Computed values

With r2SCAN, for the best-conducting or the mean polarisation, we obtain for Y8AuP3S4 [R-3m, No. 166] (remark: above a zero of ε1 at 1.86 eV that is too damped to count) a first plasmon energy Ep (best-conducting or mean polarisation) of 16.64 eV.
Calculations on SrY2B15H2 [I4/mmm] with r2SCAN, for the best-conducting or the mean polarisation yield a first plasmon energy Ep (best-conducting or mean polarisation) of 1.74 eV.
Calculations on ErCoGa [Pnma, No. 62] with r2SCAN, for the best-conducting or the mean polarisation (remark: above a zero of ε1 at 1.54 eV that is too damped to count) yield a first plasmon energy Ep (best-conducting or mean polarisation) of 14.46 eV.
Calculations on LiMgGa10O16 [C222_1, No. 20] (wavelength: 633, thickness: 10) with PBEsol, for the best-conducting or the mean polarisation yield a first plasmon energy Ep (best-conducting or mean polarisation) of 1.32 eV.